Mg2ZnS3 (Cc) | HSE06 | theoretical minimum direct band gap 4.14 eV